DFT results

According to harmonic transition-state theory on r2SCAN+rVV10//rev-vdW-DF2, the reaction NH2N* → NH2* + N* on Mo(110) (remark: the same calculation in rev-vdW-DF2 missed its lab check on barriers) has a log10 of the forward rate constant in s⁻¹ (200 °C) of 7.6, a log10 of the forward rate constant in s⁻¹ (300 °C) of 8.6, a log10 of the forward rate constant in s⁻¹ (400 °C) of 9.4 and a log10 of the backward rate constant in s⁻¹ (300 °C, per site at unit coverages) of -9.8.
At the harmonic transition-state theory on r2SCAN+rVV10//rev-vdW-DF2 level, the CHNC* fragmentation step giving CH* + CN* on an Rh(111) slab (remark: the same calculation in rev-vdW-DF2 missed its lab check on barriers; the slab's lower magnetic state isn't used) shows a log10 of the forward rate constant in s⁻¹ (200 °C) of 7.4, a log10 of the forward rate constant in s⁻¹ (300 °C) of 8.5, a log10 of the forward rate constant in s⁻¹ (400 °C) of 9.2 and a log10 of the backward rate constant in s⁻¹ (300 °C, per site at unit coverages) of 0.1.
At the harmonic transition-state theory on r2SCAN+rVV10//rev-vdW-DF2 level, the reaction cyclo[C(C)CCC(CC)CHCH]* → cyclo[C(C)CCC(C)CHCH]* + C* on Ru(10-15) (remark: the same calculation in rev-vdW-DF2 missed its lab check on barriers) shows a log10 of the forward rate constant in s⁻¹ (200 °C) of -5.1, a log10 of the forward rate constant in s⁻¹ (300 °C) of -1.9, a log10 of the forward rate constant in s⁻¹ (400 °C) of 0.3 and a log10 of the backward rate constant in s⁻¹ (300 °C, per site at unit coverages) of -2.6.
At the harmonic transition-state theory on r2SCAN+rVV10//rev-vdW-DF2 level, SiFI2* → SiI2* + F* on the Si-terminated NiSi2(111) surface (remark: the same calculation in rev-vdW-DF2 missed its lab check on barriers; a reactant or product has no intact minimum) shows a log10 of the forward rate constant in s⁻¹ (200 °C) of 1.3, a log10 of the forward rate constant in s⁻¹ (300 °C) of 3.3 and a log10 of the forward rate constant in s⁻¹ (400 °C) of 4.7.
According to harmonic transition-state theory on r2SCAN+rVV10//rev-vdW-DF2, the reaction AlH2(EtCp)* → AlH(EtCp)* + H* on Al/Ni-terminated NiAl(110) (remark: the same calculation in rev-vdW-DF2 missed its lab check on barriers; no saddle, as the path falls straight to the products) has a log10 of the forward rate constant in s⁻¹ (200 °C) of 10.6, a log10 of the forward rate constant in s⁻¹ (300 °C) of 10.8, a log10 of the forward rate constant in s⁻¹ (400 °C) of 10.9, a log10 of the backward rate constant in s⁻¹ (300 °C, per site at unit coverages) of 10.3 and a log10 of the reaction probability per collision from the gas (300 °C) of 0.0.
At the harmonic transition-state theory on optB88-vdW//rev-vdW-DF2 level, F loss from SiH2F* to give SiH2* and F* on the Si-terminated (10-11) facet of hexagonal-phase MoSi2 (remark: the same calculation in rev-vdW-DF2 missed its lab check on barriers; the surface itself rearranges; a pose with a barely broken bond is lower; further bonds break past the saddle) shows a log10 of the forward rate constant in s⁻¹ (200 °C) of 11.7, a log10 of the forward rate constant in s⁻¹ (300 °C) of 11.8 and a log10 of the forward rate constant in s⁻¹ (400 °C) of 11.9.
At the harmonic transition-state theory on r2SCAN+rVV10//rev-vdW-DF2 level, CC(C)NH2* → CCNH2* + C* on Co(0001) (remark: the same calculation in rev-vdW-DF2 missed its lab check on barriers) shows a log10 of the forward rate constant in s⁻¹ (200 °C) of 0.6, a log10 of the forward rate constant in s⁻¹ (300 °C) of 2.9, a log10 of the forward rate constant in s⁻¹ (400 °C) of 4.5 and a log10 of the backward rate constant in s⁻¹ (300 °C, per site at unit coverages) of 6.5.
According to harmonic transition-state theory on optB88-vdW//rev-vdW-DF2, CH3O* → HCHO* + H* on the Si-terminated TaSi2(10-12) surface (remark: the same calculation in rev-vdW-DF2 missed its lab check on barriers) has a log10 of the forward rate constant in s⁻¹ (200 °C) of -3.0, a log10 of the forward rate constant in s⁻¹ (300 °C) of -0.3 and a log10 of the forward rate constant in s⁻¹ (400 °C) of 1.6.
According to harmonic transition-state theory on optB88-vdW//rev-vdW-DF2, the reaction Ti(CH3CH(CH3)O)2* + H* → Ti(CH3CH(CH3)O)* + CH3CH(CH3)OH* on Si-terminated C49-TiSi2(021) (axes a < c < b) (remark: the same calculation in rev-vdW-DF2 missed its lab check on barriers; the surface itself rearranges; only an estimate, as no saddle converged) has a log10 of the forward rate constant in s⁻¹ (200 °C, per site at unit coverages) of -4.6, a log10 of the forward rate constant in s⁻¹ (300 °C, per site at unit coverages) of -1.3 and a log10 of the forward rate constant in s⁻¹ (400 °C, per site at unit coverages) of 1.1.
According to harmonic transition-state theory on rev-vdW-DF2, Ta(NH3)I2* dissociation to Ta(NH2)I2* + H* over ε-TaN(10-11) with N termination (remark: this method missed its lab check on barriers; the barrier may be too low, as DFT didn't follow the whole path; the barrier may be far too high, as the path may not begin at the reactant's lowest pose) has a log10 of the forward rate constant in s⁻¹ (200 °C) of 1.0, a log10 of the forward rate constant in s⁻¹ (300 °C) of 2.9, a log10 of the forward rate constant in s⁻¹ (400 °C) of 4.2 and a log10 of the backward rate constant in s⁻¹ (300 °C, per site at unit coverages) of -6.0.
According to harmonic transition-state theory on r2SCAN+rVV10//rev-vdW-DF2, the transfer of (CH3)3CNH from adsorbed Mo((CH3)3CNH)(NH) to the Mo/N-terminated β-Mo2N(001) surface to leave adsorbed Mo(NH) (remark: the same calculation in rev-vdW-DF2 missed its lab check on barriers; no saddle was found on the path) has a log10 of the forward rate constant in s⁻¹ (200 °C) of 0.9, a log10 of the forward rate constant in s⁻¹ (300 °C) of 3.2 and a log10 of the forward rate constant in s⁻¹ (400 °C) of 4.9.
According to harmonic transition-state theory on optB88-vdW//rev-vdW-DF2, the reaction Al(CH3)(Cp)* → Al(CH3)* + (Cp)* on Al/Sc-terminated Al3Sc(111) (remark: the same calculation in rev-vdW-DF2 missed its lab check on barriers) has a log10 of the forward rate constant in s⁻¹ (200 °C) of 11.0, a log10 of the forward rate constant in s⁻¹ (300 °C) of 11.4, a log10 of the forward rate constant in s⁻¹ (400 °C) of 11.6 and a log10 of the backward rate constant in s⁻¹ (300 °C, per site at unit coverages) of 3.7.
At the harmonic transition-state theory on optB88-vdW//rev-vdW-DF2 level, the reaction Ir(acac)3* → Ir(CH3C(O)CC(CH3)O)(acac)2* + H* on Ir(111) precovered with 7.4 Si per nm² (1.61 nm² cell, acac: acetylacetonate) (remark: the same calculation in rev-vdW-DF2 missed its lab check on clean surfaces' barriers; may be too fast, as any rise to the separated fragments isn't counted) shows a log10 of the forward rate constant in s⁻¹ (200 °C) of 5.5, a log10 of the forward rate constant in s⁻¹ (300 °C) of 6.9, a log10 of the forward rate constant in s⁻¹ (400 °C) of 7.9 and a log10 of the reaction probability per collision from the gas (300 °C) of 0.0.
At the harmonic transition-state theory on rev-vdW-DF2 level, cyclo[CH2CHCHCHCHCHCHCH]* → cyclo[CCHCH2CHCHCHCHCH]* + H* on Al-terminated θ-CuAl2(001) (remark: this method missed its lab check on barriers; the surface itself rearranges) shows a log10 of the forward rate constant in s⁻¹ (200 °C) of -2.4, a log10 of the forward rate constant in s⁻¹ (300 °C) of 0.3, a log10 of the forward rate constant in s⁻¹ (400 °C) of 2.1 and a log10 of the backward rate constant in s⁻¹ (300 °C, per site at unit coverages) of 2.4.
According to harmonic transition-state theory on optB88-vdW//rev-vdW-DF2, the reaction C2H5* → CH3* + CH2* on Al-terminated RuAl(100) (remark: the same calculation in rev-vdW-DF2 missed its lab check on barriers) has a log10 of the forward rate constant in s⁻¹ (200 °C) of -9.9, a log10 of the forward rate constant in s⁻¹ (300 °C) of -5.8, a log10 of the forward rate constant in s⁻¹ (400 °C) of -2.9 and a log10 of the backward rate constant in s⁻¹ (300 °C, per site at unit coverages) of -4.1.